Task: estimate the r2SCAN result for monoclinic Y₆C₂N (C2/m) (under biaxial strain of -1.5% in the (010) plane).
Answer: calculated band gap 0.00 eV

Task: estimate the HSE06 result for rhombohedral Mn₃Pt₂Fe₃ (R-3m) (under 1.5 GPa pressure) (remark: not the ground state).
Answer: calculated band gap 0.00 eV

Q: What does HSE06 give for Mg3Hg2Se5 (R3m)?
A: The calculated band gap is 1.03 eV.

Task: estimate the PBEsol+DMFT result for hexagonal Ta₂Ir₃Co₃ (P-6m2).
Answer: calculated band gap 0.00 eV

Task: estimate the HSE06+D3 result for monoclinic C₃H₃BrN₂O₃ (P2₁/m) (under biaxial strain of +0.5% in the (001) plane).
Answer: calculated band gap 4.32 eV

As measured, SiO2 (phase not stated) has a band gap of 9.0 eV (indirect).
Task: estimate the DD-RSH-CAM result for SiO2 (P21/c).
Answer: calculated band gap 11.03 eV

Q: What does HSE06 give for tetragonal Sr₂RhCdN (P4/mmm)?
A: The calculated band gap is 0.00 eV.

Task: estimate the mBEEF result for monoclinic Ir₂Ge₃ (C2/c) (at the lattice parameters of Co₂Ge₃).
Answer: calculated band gap 0.00 eV

Task: estimate the r2SCAN+D3(BJ) result for triclinic CH₈N₄O₄S (P-1).
Answer: calculated band gap 5.84 eV

Q: What does HSE06+D3 give for orthorhombic ScSeCl (Pmmn) (at the lattice parameters of ScSCl)?
A: The calculated band gap is 2.11 eV.

Experimentally, unstrained ZnTe (phase not stated) has a band gap of 2.38 eV (77 K).
Task: estimate the HSE06@PBE result for hexagonal ZnTe (zinc telluride) (P6₃mc) (biaxially strained by +2% in the (0001) plane, cell otherwise fixed).
Answer: calculated band gap 1.88 eV

Task: estimate the r2SCAN result for orthorhombic WCrCo₆ (Pmm2) (remark: doubtful).
Answer: calculated band gap 0.00 eV

Experimentally, unstrained NiTi (austenite, Pm-3m) has a band gap of 0 eV (metallic, no gap).
Task: estimate the HSE06 result for R-phase NiTi (P-3) (+3.38% shear deformation between [0001] and [1-100]).
Answer: calculated band gap 0.00 eV

Q: What does rev-vdW-DF2 give for monoclinic MoSeTe (Cm) (under biaxial strain of -1.5% in the (100) plane)?
A: The calculated band gap is 0.69 eV.

Task: estimate the DD-RSH-CAM result for GeH2ClI (Pna21).
Answer: calculated band gap 6.26 eV

Task: estimate the HSE06 result for Cd4Mg2SeTe5 (Cm) (on the lattice of Hg4Mg2SeTe5).
Answer: calculated band gap 1.89 eV

Q: What does MGGAC give for monoclinic Sr₂Ni₆Sn (C2/m) (uniaxial strain ∥ [100]: -1%)?
A: The calculated band gap is 0.00 eV.

Q: What does RS-DDH give for tetragonal Ca₄Zr₃O₁₀ (I4/mmm) (at the lattice parameters of Sr₄Zr₃O₁₀)?
A: The calculated band gap is 5.54 eV.

Q: What does LDA give for Co6PtGe4 (P3m1) (-3% biaxial strain in the (0001) plane)?
A: The calculated band gap is 0.00 eV.

Q: What does HSE06+D3(BJ) give for monoclinic SnPt₂SSe₅ (Cm)?
A: The calculated band gap is 0.96 eV.

Q: What does HSE06 give for trigonal CsK₂Cl₃ (P-3m1)?
A: The calculated band gap is 6.23 eV.

Q: What does HSE06 give for monoclinic Lu₆O₃N₂ (C2/m) (under biaxial strain of -1.5% in the (100) plane)?
A: The calculated band gap is 0.00 eV.

Q: What does PBEsol give for C11b Cr₂Al (uniaxial strain ∥ [001]: +0.5%)?
A: The calculated band gap is 0.00 eV.

Q: What does r2SCAN0 give for orthorhombic Cd₂Pb₃Sn₃S₈ (Pmm2)?
A: The calculated band gap is 0.86 eV.

Q: What does SCAN0 give for orthorhombic Sc₂Te₃ (scandium(III) telluride) (Fddd) (+2.4% shear deformation between [100] and [001])?
A: The calculated band gap is 1.49 eV.

Q: What does PBEsol give for trigonal Li₃YAs₂ (P-3m1) (remark: doubtful: the gap is so narrow that the bands may be crossed or inverted)?
A: The calculated band gap is 0.02 eV.

Q: What does LDA give for orthorhombic C₂H₂N₂S₂ (Pbca) (under 3 GPa pressure) (remark: doubtful: the cells may differ in a second way, such as a distortion that only some of them made, so their differences needn't come from the stated change)?
A: The calculated band gap is 2.59 eV.

Q: What does HSE06+D3 give for triclinic C₁₂H₁₀Cl₂HgN₂O₄ (P-1) (under 2 GPa pressure)?
A: The calculated band gap is 3.20 eV.

Task: estimate the r2SCAN-L result for trigonal CoMn (P3m1) (biaxially strained by +2.4% in the (10-10) plane, cell otherwise fixed) (remark: doubtful).
Answer: calculated band gap 0.00 eV

In experiments on unstrained Ta (Im-3m), the band gap is 0 eV (a metal, no gap).
Q: What does PBEsol give for body-centered cubic tantalum (+3.38% shear deformation between [001] and [110])?
A: The calculated band gap is 0.00 eV.

Q: What does TASK give for trigonal Mg₂BeCd₃Te₆ (P3m1) (under biaxial strain of -1.5% in the (0001) plane)?
A: The calculated band gap is 2.38 eV.

Q: What does HSE06 give for BaZn2Bi2 (P-3m1)?
A: The calculated band gap is 0.00 eV.